First-principles data

Crystal	Space group	Case	Functional	Remark	Result
the reaction Ru(EtCp)2(g) + 5/6 [AlH(CH3)2]3(g) → RuAl(s) + 3/2 AlH2(CH3)(g) + 2 cyclo[C(CHCH3)CHCHCHCH](g) + 7/4 C2H4(g) + 5/2 H2(g)	-	-	optB88-vdW//rev-vdW-DF2	this method missed its lab check, putting depositions too far uphill	ZPE-uncorrected reaction energy (electronic energies only) 5.40 eV; reaction free energy at 200 °C with each gas at 1 bar 0.61 eV; reaction free energy at 300 °C with each gas at 1 bar -0.23 eV; reaction free energy at 400 °C with each gas at 1 bar -1.07 eV
zinc-blende SiGe	F-43m	Nb on Si's site, an ordered alloy, in its lowest form at each charge	HSE06	not checked against measurements	lowest principal value of the force dipole tensor at defect charge q = +1, Fermi level at the top of the valence band (positive when it dilates the crystal) -9.4 eV; elastic dipole tensor, middle principal component, q = +1, EF at VBM, positive if the defect expands the lattice 5.9 eV; largest principal elastic dipole component, q = +1, Fermi level referenced to and set at the VBM (positive sign for lattice dilation) 5.9 eV
non-crystalline In-Zn oxide of metal composition In:Zn = 1:5	-	Zn atom (bonded to 4 O; 2.61 Å from the defect) at an O vacancy holding two H (charge 0; as two H on metals; the missing O was bonded to 2 In and 2 Zn; nearest metals Zn at 2.1 Å, Zn at 2.1 Å, In at 2.2 Å, In at 2.8 Å and Zn at 3.2 Å)	r²SCAN	such values missed their lab check; a learned potential made the glass	electric quadrupole interaction constant C_Q(⁶⁷Zn) 26.0 MHz; ηQ 0.61
AlN(0001) with 3/4 ML of F (1 ML = one per top-layer Al atom)	-	Cl atom (bonded to Zr, and to Al of the surface; one of 2 alike) of intact adsorbed ZrCl4, coverage 1.00 per nm²	r2SCAN on r2SCAN+rVV10 geometries	the slab has an unscreened polarization field; a bond of the surface opens	Bader charge on Cl in the ground state -0.70 e; net Bader charge of the core-ionized chlorine atom, core-hole charge included 0.02 e; gain in QTAIM electron population of the adsorbate due to the core hole (exaggerates the charge transfer) 0.15